formula & symmetry & case & theory & remark & result \\
\hline
(2×1)-reconstructed Si(100) with each dimer atom capped by a single Cl compared with amorphous HfO2 bearing 6.7 OH/nm² & - & initial uptake of MoO2Cl2 after the inhibitor butanethiol (100 Pa; a full layer wherever it stays), precursor gas at 10 Pa & transition-state theory on HSE06-D3(BJ)//r²SCAN+rVV10 (no better than guessing on published processes) & r2SCAN+rVV10 missed its lab check on sticking probabilities; first steps on ideal surfaces, not a film's selectivity; one patch of a glass that a learned potential made; the limits are for a further step that takes 1 s or no time; this approach missed its lab check on selectivity & lower limit of log10 of the uptake rate on Cl-terminated Si over that on HfO2 (250 °C) -13.7; lower limit of log10 of the uptake rate on Cl-terminated Si over that on HfO2 (400 °C) -14.6; upper limit of log10 of the uptake rate on Cl-terminated Si over that on HfO2 (250 °C) -4.7; upper limit of log10 of the uptake rate on Cl-terminated Si over that on HfO2 (400 °C) -3.8 \\
hydrogen-free silicon oxycarbide glass with 9 atomic percent carbon (simulated as Si42C10O64) & - & one NH3 molecule, at rest in the lowest-energy site of one cell, centered 2.31 Å from the nearest atom of the pristine glass, shortest contact N–Si 2.00 Å & r²SCAN+rVV10 & the glass is a bond-switching model; for the intact gas, which may also react with the glass & harmonic wavenumber of the guest with the glass held still (highest mode) 3530 cm-1; harmonic wavenumber of the guest with the glass held still (2nd highest mode) 3490 cm-1; harmonic wavenumber of the guest with the glass held still (3rd highest mode) 3390 cm-1; harmonic wavenumber of the guest with the glass held still (4th highest mode) 1640 cm-1; harmonic wavenumber of the guest with the glass held still (5th highest mode) 1610 cm-1; harmonic wavenumber of the guest with the glass held still (6th highest mode) 1340 cm-1 \\
Hf2Al3 & Fdd2 & r2SCAN structure, axes c < a < b & HSE06 + Boltzmann transport with a constant mean free path & the same calculation in r2SCAN missed its lab check & apparent carrier density from the size of the mean Hall coefficient at 295 K 1.42 ×10²² cm⁻³; Hall mobility at 295 K per nm of mean free path 2.32 cm²/(V s) \\
Si(111):H (1 H per topmost Si) & - & ordered monolayer of the alkene C6H12 (Si-H* + R-CH=CH2 → Si-CH2CH2R*, R = butyl) & BEEF-vdW on rev-vdW-DF2 geometries & not checked against measurements; a small difference, which magnifies errors & reaction energy per added molecule (on going from 3.13 to 3.91 per nm², negative if favourable) -1.2 eV; reaction energy per added molecule (on going from 3.91 to 5.21 per nm², negative if favourable) 0.5 eV \\
hexagonal GaN & - & interstitial Al diffusion, path: the lowest for long-range travel within one plane, charge +1 & HSE & a rival form or path lies close; not checked against measurements & lowest principal value of the saddle's elastic dipole less the ground state's orientation average (positive if it expands the crystal) -7.6 eV; middle principal value of the saddle's elastic dipole less the ground state's orientation average (positive if it expands the crystal) 0.1 eV; highest principal value of the saddle's elastic dipole less the ground state's orientation average (positive if it expands the crystal) 9.2 eV \\
ordered Hf0.5Zr0.5O2 & Pc, No. 7 & N_O center, polar orthorhombic phase, Hf and Zr in alternate (001) planes, charge 0, spin 1/2, on the O site with 2 Hf and 1 Zr at a mean 2.11 Å, about C1 symmetry, nucleus: O with 2 Zr at 2.13 to 2.26 Å and 2 Hf at 2.14 to 2.24 Å, 2.78 Å from the atom with the most spin & HSE & this charge is never the stable one & net p spin on the atom (in its PAW sphere) 0.020 electrons \\
amorphous SiO2 surface model (OH coverage = 4.1 nm⁻²) & - & band of the O-H stretch of hydrogen-bonded OH bonded to Hf and Si (one mode per cell) at the reacting site after the step O-H* + HfCl4 → O-HfCl3* + HCl, in-plane cell area of 1.5 nm² & r²SCAN+rVV10 & such values missed their lab check in r2SCAN+rVV10; one small patch, and a learned potential made the glass; the product may have lower forms; rough for a hydrogen-bonded group & anharmonic wavenumber (Morse estimate) 3238 cm-1 \\
MgCp2 adsorbed on hydroxylated monoclinic HfO2(-111), with 2.3 terminal OH and 2.3 bridging OH per nm² & - & molecular adsorption, coverage 0.76 nm⁻² & HSE06-D3//r²SCAN+rVV10 & not checked against measurements; partly dissociated, with a bond stretched by over 18% & adsorption energy (negative if bound) -1.94 eV \\